First-principles data

| compound | system | functional | attractive force drawing MgF back to the surface after 6.25 fs [eV/Å] | attractive force drawing MgF back to the surface after 12.56 fs [eV/Å] | attractive force drawing MgF back to the surface after 18.97 fs [eV/Å] | attractive force drawing MgF back to the surface after 25.47 fs [eV/Å] | attractive force drawing MgF back to the surface after 33.14 fs [eV/Å] | attractive force drawing MgF back to the surface after 41.96 fs [eV/Å] |
|---|---|---|---|---|---|---|---|---|
| MgO(100) with 2 F substituted for each O at 5.7 per nm², from the bare surface | recoil ejection of MgF from the surface, E_kick = 16.85 eV away from the surface along its normal, on MgF as a whole incl. bridging ligands, single run, 1 Mg-O, 3 Mg-F and 2 F-Mg anchoring bonds, Mg 0.16 Å below the topmost atom, 1.41 nm² cell, 0 K | r²SCAN molecular dynamics | 2.65 | 3.76 | 4.20 | 3.79 | 3.20 | 2.84 |